Simulation summary

| Compound | Symmetry | Case | Theory | Remark | Formation energy from the elements [eV per atom] | experimental value |
|---|---|---|---|---|---|---|
| intermetallic Cu₃Ag₃Al₂ | Pmm2 | 1:1 superlattice | r2SCAN | - | -0.03 | - |
| AgSbTe | Pnma | - | r2SCAN | - | -0.06 | - |
| cobalt nickel iridium silicide (CoNiIr₄Si₄) | P-3m1 | 1:1 superlattice | r2SCAN | - | -0.59 | - |
| lanthanum gallium telluride (LaGaTe₂) | Pmn2₁ | - | vdW-DF-cx | doubtful: it includes the strain energy of another functional's geometry | -1.13 | - |
| CsNaZn2P2 | P4mm | - | PBEsol | - | -0.38 | - |
| Pd₆SSe | Amm2 | 1:1 superlattice | PET-MAD-S 1.6 (machine-learned potential) | - | -0.23 | - |
| intermetallic Co₆AlGa | P4/nmm | 2:2 superlattice | r2SCAN | doubtful | -0.14 | - |
| lanthanum sesquiselenide (La₂Se₃) | P2₁/m | - | PBEsol | - | -1.97 | La2Se3 (I-43d): formation enthalpy = -933.5 kJ/mol |
| intermetallic CrWNi₆ | P4/mmm | 1:1 superlattice | GAM | - | 0.14 | - |
| niobium nickel germanide (NbNiGe) | Pnma | - | PBEsol | - | -0.58 | - |
| intermetallic Y₂NiRh | Pmmn | 2:2 superlattice | PBEsol | - | -0.50 | - |
| intermetallic Hf₂Zr₄Pt₃Rh₃ | Pmmm | 1:1 superlattice | PET-MAD-S 1.6 (machine-learned potential) | - | -1.06 | - |
| WC-type tantalum monocarbide | - | - | PBEsol | - | -0.24 | TaC (Fm-3m): formation enthalpy = -143.6 kJ/mol (298 K) |
| aluminum gallium selenide (AlGaSe₃) | Pmm2 | 2:2 superlattice | r2SCAN | - | -0.85 | - |
| ZrNbAl | P4/nmm | - | r2SCAN | - | -0.34 | - |
| Mn2Fe4SnSi | P4/mmm | 1 + 1 superlattice | PET-OMat-S (machine-learned potential) | - | -0.12 | - |